DFT results

* MnRh2Zn (P4/mmm): DFT (r2SCAN) maximum local spin magnetic moment μ$_{spin}$ within a sphere 3.78 μB
* Lu2Cr2C3 (C2/m): DFT (r2SCAN) maximum local spin magnetic moment μ$_{spin}$ within a sphere 0.73 μB
* monoclinic RbLaMnWO$_6$ (P2$_1$, No. 4): r²SCAN+U maximum local spin magnetic moment μ$_{spin}$ within a sphere 4.20 μB, stabilization energy of the best altermagnetic state over the best competing magnetic state -1.5 meV per magnetic atom
* CrPd4Pt3 (Immm): DFT (r2SCAN) maximum local spin magnetic moment μ$_{spin}$ within a sphere 3.11 μB
* Ti5Se8 (C2/m): DFT (r2SCAN) maximum local spin magnetic moment μ$_{spin}$ within a sphere 0.49 μB
* orthorhombic MnPS (Pmn2$_1$, No. 31): DFT (r2SCAN) maximum local spin magnetic moment μ$_{spin}$ within a sphere 3.71 μB, stabilization energy of the best altermagnetic state over the best competing magnetic state -97 meV per magnetic atom
* monoclinic RbNiRhS$_3$ (P2$_1$/m, No. 11): DFT (r2SCAN) maximum local spin magnetic moment μ$_{spin}$ within a sphere 1.04 μB
* orthorhombic HfTi$_6$In$_5$ (Immm, No. 71): DFT (r2SCAN) maximum local spin magnetic moment μ$_{spin}$ within a sphere 1.08 μB, average spin splitting in the highest 1 eV of occupied states 0.044 eV, mean spin-splitting energy over the first 1 eV of the unoccupied bands 0.041 eV, largest transport spin polarization 20 %, stabilization energy of the best altermagnetic state over the best competing magnetic state 0.3 meV per magnetic atom